According to r2SCAN, the (001) facet of monoclinic Ag<sub>2</sub>SiS<sub>3</sub> (P2<sub>1</sub>/c) has a surface energy of 0.22 J/m².
At the r2SCAN+rVV10 level, orthorhombic SrSi<sub>6</sub>N<sub>8</sub> (Imm2) shows a bulk modulus of 165 GPa.
According to the RPA on the spins' coupling (on r2SCAN+U's orbitals), manganese titanate-I has a lead of parallel spins by the RPA of -31 meV per magnetic atom.
According to r2SCAN+DMFT at 600 K with a fixed double counting, monoclinic CoFe<sub>3</sub>B<sub>4</sub> (Pm) has a magnetic ions' share of the states at the poorer edge of the gap by DMFT, taken as 0 if there is no gap or a wide band sets it of 0.00 %.
At the r2SCAN level, Fe4Al3Si (I4/mmm) shows a bulk modulus of 102 GPa.
According to HSE06+D3, rhombohedral aluminum arsenite (AlAsO<sub>3</sub>) (R-3) (remark: relaxed again to a c axis 16% shorter than its try's) has a bulk modulus in HSE06 of 63 GPa, a shear modulus in HSE06 of 39 GPa and a Young's modulus in HSE06 of 96 GPa.
At the r2SCAN level, the (115) facet of tetragonal Sn<sub>4</sub>Pd<sub>15</sub>Dy (P4/mmm) shows a work function of 4.52 eV.
At the r2SCAN level, tetragonal barium trisulfide (BaS<sub>3</sub>) (P-42<sub>1</sub>m) shows a formation energy of -1.28 eV per atom.